| Compound | Space group | Functional | Result |
|---|---|---|---|
| NaB(OH)4 | P212121 | r²SCAN | powder SHG coefficient 0.10 pm/V; largest nonlinear optical coefficient d with fundamental and second harmonic polarised in the same direction 0.13 pm/V; Miller's delta 0.047 pm/V |
| ScHfTaO6 | P4_2nm | r²SCAN | powder SHG coefficient 0.64 pm/V; largest nonlinear optical coefficient d with fundamental and second harmonic polarised in the same direction 0.68 pm/V; Miller's delta 0.013 pm/V |
| Nd3GaO6 | Cmc2_1 | r²SCAN | powder SHG coefficient 1.45 pm/V; largest nonlinear optical coefficient d with fundamental and second harmonic polarised in the same direction 2.44 pm/V; Miller's delta 0.054 pm/V |
| Ag4RhF7 | F-43m | r²SCAN | powder SHG coefficient 2.17 pm/V; largest nonlinear optical coefficient d with fundamental and second harmonic polarised in the same direction 2.97 pm/V; n 1.864; Miller's delta 0.143 pm/V |
| YAgSe2 | P-421m | r²SCAN | powder SHG coefficient 2.92 pm/V; largest nonlinear optical coefficient d with fundamental and second harmonic polarised in the same direction 3.99 pm/V; Miller's delta 0.009 pm/V |
| Sr6Y2Al4O15 | C2 | r²SCAN | powder SHG coefficient 0.25 pm/V; largest nonlinear optical coefficient d with fundamental and second harmonic polarised in the same direction 0.56 pm/V; Miller's delta 0.021 pm/V |
| melilite-type Na2LiBe2F7 | - | r²SCAN | powder SHG coefficient 0.02 pm/V; largest nonlinear optical coefficient d with fundamental and second harmonic polarised in the same direction 0.02 pm/V; Miller's delta 0.033 pm/V |
| Ag2TeS3 | Cc | r²SCAN | powder SHG coefficient 35.5 pm/V; largest nonlinear optical coefficient d with fundamental and second harmonic polarised in the same direction 56.5 pm/V; Miller's delta 0.109 pm/V |
| hafnium titanate | I-4m2 | r²SCAN | powder SHG coefficient 8.12 pm/V; largest nonlinear optical coefficient d with fundamental and second harmonic polarised in the same direction 11.1 pm/V; Miller's delta 0.133 pm/V |
| SrS2O6 | R3 | r²SCAN | powder SHG coefficient 0.64 pm/V; largest nonlinear optical coefficient d with fundamental and second harmonic polarised in the same direction 0.90 pm/V; Miller's delta 0.395 pm/V |
| half-Heusler HfPdSn | - | r²SCAN | powder SHG coefficient 107 pm/V; largest nonlinear optical coefficient d with fundamental and second harmonic polarised in the same direction 146 pm/V; n 4.158; Miller's delta 0.025 pm/V |
| Pb3Ga3Ge2SbO14 | P321 | r²SCAN | powder SHG coefficient 2.89 pm/V; largest nonlinear optical coefficient d with fundamental and second harmonic polarised in the same direction 4.19 pm/V; Miller's delta 0.096 pm/V |
| La6ZnGe2S14 | P3 | r²SCAN | powder SHG coefficient 4.35 pm/V; largest nonlinear optical coefficient d with fundamental and second harmonic polarised in the same direction 5.36 pm/V; Miller's delta 0.026 pm/V |
| niobium oxytriiodide | C2 | r²SCAN | powder SHG coefficient 24.8 pm/V; largest nonlinear optical coefficient d with fundamental and second harmonic polarised in the same direction 33.6 pm/V; Miller's delta 0.149 pm/V |
| BaCa2Y6O12 | P-6 | r²SCAN | powder SHG coefficient 0.16 pm/V; largest nonlinear optical coefficient d with fundamental and second harmonic polarised in the same direction 0.23 pm/V; Miller's delta 0.006 pm/V |
| Ba2MgAs2 | Cmc21 | r²SCAN | powder SHG coefficient 10.7 pm/V; largest nonlinear optical coefficient d with fundamental and second harmonic polarised in the same direction 19.3 pm/V; Miller's delta 0.031 pm/V |
| SnGeSe2 | Pmc21 | r²SCAN | powder SHG coefficient 29.3 pm/V; largest nonlinear optical coefficient d with fundamental and second harmonic polarised in the same direction 38.7 pm/V; Miller's delta 0.013 pm/V |
| Zn3BeS4 | I-42m | r²SCAN | powder SHG coefficient 6.32 pm/V; largest nonlinear optical coefficient d with fundamental and second harmonic polarised in the same direction 8.63 pm/V; Miller's delta 0.078 pm/V |
| KNaTeO3·3H2O | P31c | r²SCAN | powder SHG coefficient 0.39 pm/V; largest nonlinear optical coefficient d with fundamental and second harmonic polarised in the same direction 0.74 pm/V; Miller's delta 0.092 pm/V |
| Li6Si2O7 | P-421m | r²SCAN | powder SHG coefficient 0.08 pm/V; largest nonlinear optical coefficient d with fundamental and second harmonic polarised in the same direction 0.11 pm/V; Miller's delta 0.021 pm/V |
| ZnBeS2 | Pmc2_1 | r²SCAN | powder SHG coefficient 3.54 pm/V; largest nonlinear optical coefficient d with fundamental and second harmonic polarised in the same direction 7.69 pm/V; Miller's delta 0.048 pm/V |
| Ti3SnO8 | P2 | r²SCAN | powder SHG coefficient 4.56 pm/V; largest nonlinear optical coefficient d with fundamental and second harmonic polarised in the same direction 7.60 pm/V; Miller's delta 0.039 pm/V |
| Al2GeSe | I-42d | r²SCAN | powder SHG coefficient 41.2 pm/V; largest nonlinear optical coefficient d with fundamental and second harmonic polarised in the same direction 56.3 pm/V; Miller's delta 0.074 pm/V |
| CdZn4Te4S | Imm2 | r²SCAN | powder SHG coefficient 36.7 pm/V; largest nonlinear optical coefficient d with fundamental and second harmonic polarised in the same direction 52.4 pm/V; Miller's delta 0.140 pm/V |